Simulation summary

1. Ag2PuS6Sc2 (C2/m, monoclinic): r2SCAN E_above_hull 29 meV/atom, cohesive energy 4.67 eV atom⁻¹, mass density 5.06 g/cm³, energy of formation including the spin-orbit interaction -1.515 eV atom⁻¹
2. CaP2RhRu (I-4m2, tetragonal): r2SCAN partial DOS of Ca 3d states at EF per eV and Ca atom 0.29, partial DOS of Ru 4d states at EF per eV and Ru atom 0.51, partial DOS of Rh 4d states at EF per eV and Rh atom 0.32, partial DOS of P 3p states at EF per eV and P atom 0.21
3. C11H16BrClNOPt (P-1, triclinic): r2SCAN+rVV10 shifted to the HSE06 gap E_onset (direct absorption, α = 1/μm) 3.70 eV, calculated offset of the absorption onset above the band gap 0.16 eV, E_onset (direct absorption, α = 10/μm) 4.28 eV, linear absorption coefficient (direct transitions, 589 nm) 0.00 per μm, ideal PCE at 0.5 μm absorber thickness (direct transitions only) 0.7 %
4. Ag5CaLa4 (P4/mmm, tetragonal): r2SCAN distance between the nearest calcium and silver atoms 3.25 angstrom, distance between the nearest lanthanum and silver atoms 3.28 angstrom